First-principles data

## Au2Ag7InSn2 (P3m1), neutral N interstitial, 48-atom cell, from the pure elements
r2SCAN results
E_f: 1.83 eV

## SnW2MoS8 (P-6m2, #187), As_S (site 2 of 4), sublattice concentration 1/24
rVV10 results
density of states N(E) averaged over approximately E_F ± 0.4 eV: 0.177 states/eV per atom

## InNiSb (F-43m, #216), neutral Sb_Ni, 24-atom supercell, referenced to the pure elements
MACE-MPA-0 (machine-learned potential) results
E_f: 2.61 eV

## Ti2C (I41/amd, #141)
HISS results
density of states N(E) averaged over approximately E_F ± 0.4 eV: 0.338 states/eV per atom

## Y2SiS (I41/amd, #141)
LDA results
remark: doubtful: it includes the strain energy of another functional's geometry
heat of formation: -1.55 eV per atom

## MgSc3Ru2 (P4/mmm, #123), Ir_Ru, sublattice concentration 1/8
AM05 results
density of states N(E) averaged over approximately E_F ± 0.4 eV: 0.537 states/eV per atom

## InAl4PSb4 (I-4, #82)
r2SCAN results
cell volume per atom: 28.3 Å^3/atom

## CrAu8 (I4/mmm, #139)
PBEsol results
net magnetic moment μ: 0.47 μB/atom

## CaHg2 (P6/mmm), (11-20) surface, 9.8 Å film
TASK results
remark: doubtful
density of states N(E) averaged over approximately E_F ± 0.2 eV: 0.612 states/eV per atom

## Ba4SbI5(100) surface (C2/m, #12), 10.1 Å thick
LDA results
ionization potential: 4.34 eV

## MgLu2Ni9 (R3m)
r2SCAN results
density: 9.451 g/cc
nearest-neighbor distance averaged over all atoms: 2.492 angstrom
unit-cell parameter a: 4.824 angstrom
unit cell dimension c: 23.61 angstrom
average distance d_avg from Lu to the 15 nearest atoms: 2.920 angstrom

## LaRu2SiAs (I4mm, #107)
r2SCAN results
unit-cell parameter a: 4.221 angstrom
unit cell dimension c: 10.22 angstrom
density: 8.102 g/cc
nearest-neighbor distance averaged over all atoms: 2.563 angstrom
shortest interatomic contact: 2.367 angstrom